DFT results

Compound & Space group & System & Method & Result \\
\hline
CoAgBi6 & R-3 & - & HISS+SOC & mean density of states in a window of roughly ±0.2 eV centred on E$_F$ 0.492 states/eV per atom \\
TaRe$_2$Ga & P4/mmm & - & WC & mean density of states in a window of roughly ±0.2 eV centred on E$_F$ 0.789 states/eV per atom; ⟨v$_F$⟩ 4.530 10⁵ m/s \\
PtAu$_2$AgIn$_2$ & R3m & under 4.5 GPa & r2SCAN meta-GGA & mean density of states in a window of roughly ±0.2 eV centred on E$_F$ 0.353 states/eV per atom \\
MgCdSe2 & P4/mmm & - & DFT-LDA & mean density of states in a window of roughly ±0.2 eV centred on E$_F$ 0.150 states/eV per atom; ⟨v$_F$⟩ 3.708 10⁵ m/s; modulus of rigidity (Hill average) 38.78 GPa; Hill Young's modulus E$_H$ 99.15 GPa; elastic constant C$_{11}$ 125.2 GPa; elastic constant C$_{12}$ 53.01 GPa \\